r2SCAN predicts that La2ZrO5 (space group Pnma) has a shear modulus of 62 GPa and a Young's modulus of 163 GPa.
r2SCAN+rVV10 with HSE06 band edges predicts that a B1 MgO(100)/6H SiC(10-10) heterostructure has a valence offset (film less substrate) of -1.36 eV and a conduction offset (film less substrate) of 2.42 eV.
r2SCAN predicts that PaCoNi2Be2 (space group Cmmm) has a magnetic moment of 0.0 μB per atom.
r2SCAN+rVV10 gives Fm-3m SrF2(110) on P63mc InN(11-20), fit 3 a work of separation of 0.665 J/m², a shortest distance across of 2.14 Å and an interface dipole of -1.41 eV.
r2SCAN+rVV10 with HSE06 band edges predicts that the α-Ti3AlC2(0001)/hexagonal AlN(0001)A contact (remark: this method failed a lab check: a barrier's change between two metals on one substrate) has an electron barrier of 2.90 eV and a hole barrier of 2.74 eV.
r2SCAN+rVV10 gives cubic BaO(100) with a t-ZrO2(100) overlayer, lattice match 2 a work of separation of 1.25 J/m², a shortest distance across of 2.06 Å and an interface dipole of 2.44 eV.
r2SCAN+rVV10 predicts that Pn-3m Cu2O(110) on Fd-3m La2Zr2O7(110) has a work of separation of 1.32 J/m², a shortest distance across of 1.80 Å and an interface dipole of 1.43 eV.
r2SCAN+rVV10 predicts that hexagonal CdS(10-10) with a wurtz-stannite AgCd2GaS4(010) overlayer has a work of separation of 1.03 J/m², a shortest distance across of 2.53 Å and an interface dipole of 0.120 eV.
r2SCAN+rVV10 with HSE06 band edges gives C2/m Y2Si2O7(110) on C2/m In2Ge2O7(110) a valence offset (film less substrate) of -0.280 eV and a conduction offset (film less substrate) of 2.46 eV.
r2SCAN with HSE06 band edges predicts that Pd on InGaAs2(001) (remark: this method failed a lab check: a barrier's change between two contacts on one III–V crystal; this method failed a lab check: a barrier's change between two nitrides or other such compounds on Si or Ge) has an electron barrier of -0.0347 eV and a hole barrier of 0.554 eV.
r2SCAN gives the Ca3Pt/a-HfO2 interface (remark: a learned potential made the glass; this method failed a lab check: effective work function on HfO₂) an effective work function of 3.30 eV.
r2SCAN+rVV10 with HSE06 band edges predicts that 1L-WS2 contacted by HfN(100) (remark: this method failed a lab check: a barrier's change between two contacts, against spectra) has an electron barrier of 0.259 eV and a hole barrier of 1.81 eV.
r2SCAN+rVV10 with HSE06 band edges predicts that the tetragonal PdHg(101)/orthorhombic P2O5(100) contact (remark: this method failed a lab check: a barrier's change between two metals on one substrate) has an electron barrier of 1.20 eV and a hole barrier of 6.40 eV.
r2SCAN predicts that the W impurity in Cu has a stacking-fault energy of the pure metal of 51.1 mJ/m² and a volume added per dissolved atom of 5.81 Å³.
r2SCAN+rVV10 with HSE06 band edges predicts that a cubic SrO(100)/B1 KF(100) heterostructure has a valence offset (film less substrate) of 3.48 eV and a conduction offset (film less substrate) of -0.146 eV.
r2SCAN+rVV10 with HSE06 band edges predicts that I4/mmm In(001) on F-43m SiGe(110) (remark: this method failed a lab check: a barrier's change between two metals on one substrate) has an electron barrier of 0.831 eV and a hole barrier of 0.177 eV.
r2SCAN+rVV10 with HSE06 band edges gives Fm-3m LiF(100) on F-43m GaAs(100) a valence offset (film less substrate) of -5.87 eV and a conduction offset (film less substrate) of 4.68 eV.
r2SCAN+rVV10 gives rhombohedral Ga2O3(0001) with a trigonal HfS2(0001) overlayer a work of separation of 0.388 J/m², a shortest distance across of 2.72 Å and an interface dipole of -0.662 eV.
r2SCAN+rVV10 predicts that orthorhombic SrSi6N8(100) with a trirutile MgSb2O6(100) overlayer has a work of separation of 3.54 J/m², a shortest distance across of 1.66 Å and an interface dipole of 0.532 eV.
r2SCAN+rVV10 with HSE06 band edges gives the α-Co2Si(101)/antifluorite K2Te(110) contact, lattice match 2 (remark: this method failed a lab check: a barrier's change between two metals on one substrate) an electron barrier of 0.319 eV and a hole barrier of 2.46 eV.
r2SCAN+rVV10 predicts that 1L-GaSe contacted by Pb(111) has a unrelaxed work of separation of 0.306 J/m², a spacing of 3.49 Å, a work function of the contact of 3.82 eV and a change of vacuum level on adding the sheet of 0.106 eV.
r2SCAN gives cubic Be2 Pt1 Ru1 (space group Fm-3m) a formation energy of -0.5 eV per atom.
r2SCAN+rVV10 gives cubic CdS(111)B with a cubic PbF2(111) overlayer, lattice match 3 a work of separation of 0.779 J/m², a shortest distance across of 2.30 Å and an interface dipole of -1.14 eV.
When Pt on ZnS is measured, the Schottky barrier for electrons is 1.84 eV (300 K, n-type, highest reported value). r2SCAN+rVV10 with HSE06 band edges gives the face-centered cubic Pt(100)/cubic ZnS(100) contact, lattice match 2 (remark: this method failed a lab check: a barrier's change between two metals on one substrate) an electron barrier of 1.75 eV and a hole barrier of 1.66 eV.
r2SCAN gives La3Ir on amorphous ZrO2 (remark: a learned potential made the glass) a work function of the parted electrode of 2.70 eV.
HSE06 with spin–orbit coupling gives an InGaAs (In content 93.75%)/InAlAs (In content 43.75%) heterostructure, pseudomorphic on AlAs0.25Sb0.75(001) an electron barrier from the first layer into the second of 0.720 eV, a hole barrier from the first layer into the second of 0.168 eV, a theoretical first layer's gap of 0.321 eV and a theoretical second layer's gap of 1.21 eV.
r2SCAN+rVV10 predicts that cubic PtP2(100) with a cubic RuAl(100) overlayer has a shortest distance across of 2.21 Å and an interface dipole of -0.911 eV.
r2SCAN+rVV10 predicts that hexagonal ScB2(0001) with a face-centered cubic Pt(111) overlayer has a work of separation of 5.64 J/m², a shortest distance across of 2.52 Å and a contact potential of 1.82 eV.
r2SCAN predicts that NiAl on a CdSe(000-1) substrate has an interface energy of 1.09 J/m².
HSE06 with spin–orbit coupling gives InAs/AlAs0.125Sb0.875 on InAs(001) an electron barrier from the first layer into the second of 1.35 eV, a hole barrier from the first layer into the second of -0.157 eV, a theoretical first layer's gap of 0.300 eV and a theoretical second layer's gap of 1.50 eV.
r2SCAN+rVV10 with HSE06 band edges gives the bcc Cr(110)/cubic SrS(100) contact, lattice match 2 (remark: this method failed a lab check: a barrier's change between two metals on one substrate) an electron barrier of 0.0718 eV and a hole barrier of 3.34 eV.
r2SCAN+rVV10 gives cubic C(111) with a cubic BaF2(111) overlayer a shortest distance across of 1.52 Å.